Computed values

ZrGeF$_6$ (P2/c, monoclinic), CB electrons
functional: r²SCAN with spin–orbit coupling
remark: The electrons are so heavy that they may hop rather than move in bands, which the calculation assumes
thermopower at 300 K for a doping level of 1e+18 cm⁻³: -732 μV K⁻¹
thermopower at 300 K for a doping level of 1e+19 cm⁻³: -533 μV K⁻¹
thermopower at 300 K for a doping level of 1e+20 cm⁻³: -337 μV K⁻¹
thermopower at 300 K for a doping level of 1e+21 cm⁻³: -150 μV K⁻¹

gamma-tristrontium tungstate, CB electrons
functional: r²SCAN with spin–orbit coupling
thermopower at 300 K for a doping level of 1e+18 cm⁻³: -621 μV K⁻¹
thermopower at 300 K for a doping level of 1e+19 cm⁻³: -423 μV K⁻¹
thermopower at 300 K for a doping level of 1e+20 cm⁻³: -231 μV K⁻¹
thermopower at 300 K for a doping level of 1e+21 cm⁻³: -54 μV K⁻¹